DFT results

crystal  space group  case  method  remark  result
platinum dialuminide (PtAl2)  Fm-3m, no. 225  fluorite structure, (111)[-1-12] shear, other stress components relaxed  r²SCAN  not checked against measurements; approximate; only a few wavevectors were tested  Cauchy stress at the first lattice instability (soft-phonon type) 2.46 GPa; critical engineering shear strain γ_c for the first lattice instability 9.0 %
palladium silicide (Pd2Si)  P-62m, no. 189  structure type Fe2P, tensile axis ∥ [10-10], other σ_ij = 0  r²SCAN  not checked against measurements; approximate; only a few wavevectors were tested  Cauchy stress at the first lattice instability (soft-phonon type) 4.18 GPa; critical engineering tensile strain ε_c for the first lattice instability 4.0 %